Simulation summary

Q: What does HSE06@PBE give for Al$_{2}$PSb(11-20) (P3m1, No. 156) (6.1 Å thick film)?
A: The VBM depth below vacuum is 5.41 eV.

Q: What does DFT (PBEsol) give for the (010) surface of Al3InP2Sb2 (Cm) (4.2 Å film)?
A: The VBM depth below vacuum is 5.29 eV.